Computed values

Sr(BF4)3 (space group P63/m), (10-11) surface, ending in half a plane of F over F (out of BF), F (out of BF), B (out of BF), F, B (out of BF), half a plane of F and 3 F by r2SCAN (remark: The work function lies outside the usual range, so it may be wrong) => work function 10.31 eV
La₃Ga (space group Pm-3m, No. 221), (100) facet, outermost layer a half-occupied layer of La, subsurface LaGa by r2SCAN => work function 2.67 eV
Sn₄Te₃Se (space group Cmmm, No. 65), (110) facet, outermost layer a half-occupied layer of Sn, subsurface TeSe by r²SCAN+rVV10 => work function 3.95 eV
Nb₂PdSe₂S₄ (space group C2/m, No. 12), (20-1) facet, outermost layer S, subsurface Se by r²SCAN+rVV10 => work function 5.68 eV
CoZn₁₃ (space group C2/m, No. 12), (001) facet, outermost layer Zn, subsurface Zn and 2 Zn by r2SCAN => work function 4.25 eV
Ti₅Si₂C₃ MAX phase, (01-12) facet, outermost layer Si, subsurface Ti, Ti, C and TiC by r2SCAN => work function 4.06 eV
TaFeRu₂ (space group Fm-3m, No. 225), (111) facet, outermost layer a half-occupied layer of Fe, subsurface Ru by r2SCAN => work function 4.22 eV
TiTe (space group P6₃/mmc, No. 194), (10-11) facet, outermost layer a half-occupied layer of Ti, subsurface Te by r2SCAN => work function 3.63 eV
NbFe₆Ge₆ (space group P6/mmm, No. 191), (10-11) facet, outermost layer 2 Ge, subsurface 3 Fe by r2SCAN => work function 4.59 eV
SrLa3Te4 (space group Cmmm), (010) surface, ending in La2Te2 over SrLaTe2 by r²SCAN+rVV10 => work function 2.56 eV
HoRh (space group Pm-3m, No. 221), (100) facet, outermost layer a half-occupied layer of Rh, subsurface Ho by r2SCAN => work function 3.62 eV
NiSbTe (space group Pmn21), (011) surface, ending in Te over Sb by r2SCAN => work function 4.76 eV
Ca₃Cu₂Al₇ (space group R-3m, No. 166), (01-12) facet, outermost layer 2 Al, subsurface Cu by r2SCAN => work function 3.58 eV
NdRu₂P₂ (space group I4/mmm, No. 139), (101) facet, outermost layer P, subsurface Ru by r2SCAN => work function 4.75 eV
C49-TiSi₂, (110) facet, outermost layer Ti, subsurface Si by r2SCAN => work function 3.38 eV [experimental value: TiSi2 (Fddd): work function 4 eV]
Sc6Ru7Al16 (space group Fm-3m), (111) surface, ending in 3 Al over Ru4Al2 by r2SCAN => work function 4.37 eV
Y₃GaO (space group Cmcm, No. 63), (010) facet, outermost layer a half-occupied layer of O, subsurface Y by r2SCAN => work function 3.19 eV
SrIr2P2 (space group P3221), (10-11) surface, ending in P over Ir by r2SCAN => work function 4.12 eV
GdNiP (space group P6₃/mmc, No. 194), (0001) facet, outermost layer Gd, subsurface NiP by r2SCAN => work function 3.43 eV
Sm₃Ir₂Si₂ (space group Cmcm, No. 63), (100) facet, outermost layer Sm₃Ir₂Si₂, subsurface Sm₃Ir₂Si₂ by r2SCAN => work function 3.56 eV
Cu3Au-type Pt₃Sn, (110) facet, outermost layer a half-occupied layer of Pt, subsurface PtSn by r2SCAN => work function 4.57 eV
Ca₅MgIn₄ (space group P4/mmm, No. 123), (110) facet, outermost layer Ca₅MgIn₄, subsurface Ca₅MgIn₄ by r2SCAN => work function 3.13 eV
Fe₁₄CoGe (space group Cmmm, No. 65), (111) facet, outermost layer Fe₇Ge, subsurface Fe₇Co by r2SCAN => work function 4.72 eV
ErB₂C₂ (space group P4/mbm, No. 127), (001) facet, outermost layer a half-occupied layer of Er, subsurface B₂C₂ by r2SCAN => work function 3.45 eV